Computed values

Compound, Symmetry, Functional, Remark, Result
Co₂Nb₉S₆, "P6̄2m, no. 189", r²SCAN, "metallic, and in good metals electrons carry most of the heat", B/G ratio 2.12; longitudinal sound velocity 5.70 km s⁻¹; sound velocity vT (shear mode) 3.07 km s⁻¹; average sound velocity 3.42 km s⁻¹; TD 387 K; minimum lattice contribution to the thermal conductivity 0.95 W m⁻¹ K⁻¹
C₁₁H₈N₃NiS₄, "P1̄, no. 2", r²SCAN+rVV10 shifted to the HSE06 gap, -, refractive index at 589 nm at 49° to the c axis 0.77; refractive index at 589 nm at 46° to the c axis 1.26; refractive index n at 40° from [100] (λ = 589 nm) 1.83
CaNiZnGe2, I-4m2, r²SCAN, -, ρλ product along the least favorable axis 14.7 ×10⁻¹⁶ Ω m²
MgPd₂Al, "P4/mmm, no. 123", r²SCAN, -, shear elastic modulus 46.6 GPa; Young's modulus of elasticity 126 GPa; Poisson ratio 0.35; volumetric mass density 7.40 g/cm³; bulk modulus (K) 137 GPa; universal anisotropy factor AU 2.2
NaCaYCl6, P-31c, r²SCAN+rVV10, -, energy above hull (E_hull) 7 meV/atom; E_coh 4.34 eV/atom; volumetric mass density 2.48 g/cm³
Ta₄Nb₂Sn₃C₃, "C2/c, no. 15", r²SCAN, -, enthalpy of formation -0.4 eV/atom
CsHg₃Cl₇, "C2/m, no. 12", r²SCAN+rVV10, -, theoretical Eg 2.6 eV
Sr₂BiF₂, "I4/mmm, no. 139", r²SCAN, -, plasma frequency ωp 4.34 eV; rms band velocity at the Fermi level 11.0 ×10⁵ m/s; ρ0 × λ 28.6 ×10⁻¹⁶ Ω m²; lowest plasma frequency ωp 0.11 eV; max. plasma freq. 5.32 eV; ρ × λ (best axis) 19.1 ×10⁻¹⁶ Ω m²
GaAl₈, "I4/mmm, no. 139", r²SCAN, -, spectral width of the indefinite-permittivity range 0.00 eV; average interband dielectric loss factor ε″ over the 800–2500 nm band 54
Rb₄Ac₃BiS₈, "R3̄m, no. 166", r²SCAN+rVV10 shifted to the HSE06 gap, -, refractive index perpendicular to the c axis at 589 nm 2.41; index of refraction for c-polarized light (589 nm) 2.25
NaVMoO₆, "Cm, no. 8", HSE06, -, theoretical smallest direct gap 4.28 eV; theoretical energy gap including spin-orbit interaction 4.22 eV
Bi₂Ta₃Se₆, "P6₃/mcm, no. 193", r²SCAN+rVV10, -, absorptive part of the interband relative permittivity at 0.5 eV 7.2; absorptive part of the interband relative permittivity at 0.75 eV 6.8; absorptive part of the interband relative permittivity at 1 eV 12; absorptive part of the interband relative permittivity at 1.25 eV 10; absorptive part of the interband relative permittivity at 1.5 eV 13; absorptive part of the interband relative permittivity at 2 eV 9.8
RhPt₃, "P4/mmm, no. 123", r²SCAN, -, number of electrons in occupied 4d states per Rh atom 8.1; EF-referenced center of mass of the occupied Rh 4d partial DOS -2.91 eV; number of electrons in occupied 5d states per Pt atom 8.9; EF-referenced center of mass of the occupied Pt 5d partial DOS -3.48 eV
Sr₃Ir₂Sb₄, "C2/m, no. 12", r²SCAN+rVV10, -, atomic volume 27 Å³ per atom
Sr₂CoHfO₆, "Fm3̄m, no. 225", r²SCAN+U, -, magnetization M 0.0 μB/atom
Cs₃YSb₂, "Ibam, no. 72", r²SCAN+rVV10, -, number of electrons in occupied 5p states per Cs atom 6.0; occupied Cs 5p band center relative to the valence band maximum -9.77 eV; number of electrons in occupied 4d states per Y atom 1.9; number of electrons in occupied 5s states per Sb atom 1.7; occupied Sb 5s band center relative to the valence band maximum -7.78 eV; number of electrons in occupied 5p states per Sb atom 4.4
Zr₃IrZn₂, "P3̄m1, no. 164", r²SCAN, -, reflection dip wavelength λ_dip 410 nm; reflectivity at the bottom of the spectral dip 41 %
CaCu₂O₄, "Pmna, no. 53", r²SCAN, -, elastic constant C11 285 GPa; elastic constant C12 54.1 GPa; elastic constant C13 55.1 GPa; elastic constant C22 89.6 GPa; elastic constant C23 71.3 GPa; elastic constant C33 143 GPa
Tl₃Sc₃HfTe₈, "R3̄m, no. 166", r²SCAN+rVV10, -, number of electrons in occupied 6s states per Tl atom 1.9; occupied Tl 6s band center relative to the valence band maximum -5.59 eV; number of electrons in occupied 6p states per Tl atom 1.1; number of electrons in occupied 3d states per Sc atom 1.7; occupied Sc 3d band center relative to the valence band maximum -2.79 eV; number of electrons in occupied 5d states per Hf atom 2.7
Ba₂CeCu₂S₅, "C2/m, no. 12", r²SCAN, -, pressure derivative of the band gap 0.6 meV/GPa; theoretical volume deformation potential of the band gap aV -0.03 eV; theoretical direct-gap volume deformation potential aV -0.16 eV; bulk modulus (K) 53.9 GPa
AuGaO₂, "P6₃/mmc, no. 194", r²SCAN, -, splitting of the top two valence bands 0.03 eV
ZrRhIn, "P6̄2m, no. 189", r²SCAN, -, average QTAIM atomic volume of Zr 14.7 Å^3; average QTAIM atomic volume of Rh 22.2 Å^3; average QTAIM atomic volume of In 19.5 Å^3
Sn₃VBr₈, "R3̄m, no. 166", r²SCAN+U+rVV10 shifted to the HSE06 gap, -, "theoretical absorption onset energy minus bandgap 0.46 eV; E_onset (direct absorption, α = 10/μm) 3.67 eV; coefficient of direct absorption for 589 nm light 0.00 per μm; theoretical maximum power conversion efficiency of a 0.5 μm thick solar cell from direct absorption 5.1 %"
C₁₅H₁₇NO, "P2₁, no. 4", r²SCAN+rVV10, -, average QTAIM atomic volume of C 10.0 Å^3; average QTAIM atomic volume of H 6.6 Å^3; average QTAIM atomic volume of O 19.3 Å^3; average QTAIM atomic volume of N 10.5 Å^3